Simulation summary

Co2 Rh3 Ru2 Ti1 (space group Pmm2) / PET-OMat-S (machine-learned potential) / shear modulus (Hill average) 94.94 GPa / Young's modulus (Hill average) 247.4 GPa / highest zone-centre vibration of the computed cell 251.6 cm⁻¹ / energy of mixing from Rh3Co4Ti and Rh3Ru4Ti in the Pmm2 structure 37.34 meV/atom / Poisson's ratio (Hill average) 0.303 / longitudinal speed of sound in a polycrystal 5.671 km/s
Al3 As3 In2 N1 Sb1 (space group Cm) / PET-OMAD-S (machine-learned potential) / shear modulus (Hill average) 31.97 GPa / Young's modulus (Hill average) 82.77 GPa / highest zone-centre vibration of the computed cell 607.3 cm⁻¹ / energy of mixing from Al5NAs3Sb and In5NAs3Sb in the Cm structure 6.632 meV/atom / Poisson's ratio (Hill average) 0.294 / longitudinal speed of sound in a polycrystal 4.702 km/s
Al1 Ir1 Mg1 Zr1 (space group F-43m) / PET-MAD-S 1.6 (machine-learned potential) / shear modulus (Hill average) 59.35 GPa / Young's modulus (Hill average) 155.0 GPa / elastic constant C11 177.9 GPa / elastic constant C12 110.1 GPa / elastic constant C44 86.31 GPa / Poisson's ratio (Hill average) 0.305
Br1 I3 K2 Te1 (space group Fmm2) / PET-MAD-S 1.6 (machine-learned potential) / shear modulus (Hill average) 5.01 GPa / Young's modulus (Hill average) 12.88 GPa / highest zone-centre vibration of the computed cell 149.0 cm⁻¹ / energy of mixing from K2TeI4 and K2TeBr4 in the I4/mmm structure 4.876 meV/atom / Poisson's ratio (Hill average) 0.285 / longitudinal speed of sound in a polycrystal 2.113 km/s